{"formula": "chalcostibite CuSbS2", "sg": "Pnma", "case": "S vacancy, site 4c at 0.12 0.25 0.32, in the growth that favours it most", "xc": "r2SCAN+rVV10 with HSE06 band edges", "remark": "further charges may be stable", "defect formation energy of the +2 charge state for EF at the valence band edge [eV]": 0.62, "defect formation energy of the 0 charge state for EF at the valence band edge [eV]": 1.72}
{"formula": "CeSi2P6", "sg": "Cmc2_1", "xc": "r2SCAN", "closest Si–P contact distance [angstrom]": 2.18, "nearest-neighbour spacing d(P–P) [angstrom]": 2.19, "closest Ce–P contact distance [angstrom]": 2.92}
{"formula": "CuBSe2", "sg": "Pna2_1", "case": "Se_B", "xc": "r2SCAN with HSE06 band edges", "trap level Et − Ev (+/0) [eV]": 0.50, "trap depth Ec − Et (+/0) [eV]": 2.11, "trap level Et − Ev (0/−) [eV]": 0.84, "trap depth Ec − Et (0/−) [eV]": 1.76, "trap level Et − Ev (−/2−) [eV]": 1.86, "trap depth Ec − Et (−/2−) [eV]": 0.75}
{"formula": "Cu2CdGeSe2S2", "sg": "Fmm2", "case": "(111) surface, top layer a half-occupied layer of Cd, then S, from the bulk band edges", "xc": "HSE06", "IP [eV]": 5.82}
{"formula": "Er3CuSnS7", "sg": "P63", "case": "S vacancy, site 6c at 0.08 0.56 0.25", "xc": "r2SCAN with HSE06 band edges", "remark": "further charges may be stable; 4f levels left out", "trap level Et − Ev (2+/0) [eV]": 0.74, "trap depth Ec − Et (2+/0) [eV]": 1.74}
{"formula": "SrCu2O4", "sg": "I4_1/a", "case": "(101) surface, top layer a half-occupied layer of Cu, then Sr, from the bulk band edges", "xc": "r2SCAN", "IP [eV]": 4.44}
{"formula": "rutile SnO2", "sg": "P4_2/mnm", "case": "Al_Sn–Zn_Sn", "xc": "r2SCAN", "trap level Et − Ev (2−/3−) [eV]": 1.32}
{"formula": "Ni4Sn3Sb", "sg": "Pmm2", "case": "(010) surface, top layer a half-occupied layer of Ni, then SnSb", "xc": "r2SCAN", "work function φ [eV]": 4.11}
{"formula": "orthorhombic BiSbSe3", "sg": "Pnma", "case": "interstitial Se", "xc": "HSE06", "trap level Et − Ev (2+/0) [eV]": 0.58, "trap depth Ec − Et (2+/0) [eV]": 0.76, "trap level Et − Ev (0/2−) [eV]": 1.27, "trap depth Ec − Et (0/2−) [eV]": 0.07}
{"formula": "Rb2Na3ReO6", "sg": "C2/m", "case": "N_O, site 8j at 0.22 0.37 0.7", "xc": "r2SCAN with HSE06 band edges", "spectral width of the emission at T = 300 K (h⁺ capture, initial q = -1) [eV]": 0.59}
{"formula": "ErZn11Al", "sg": "C2/m", "case": "neutral V_Zn, site 2d at 0 0.5 0.5, Zn-rich", "xc": "r2SCAN", "unrelaxed defect formation energy [eV]": 0.72}
{"formula": "monoclinic HfO2", "sg": "P2_1/c", "case": "Si_Hf–W_Hf", "xc": "HSE06", "remark": "some electrons of Si_Hf–W_Hf(-3) may be the host's own", "spin magnetic moment in the -3 charge state [μB]": 1}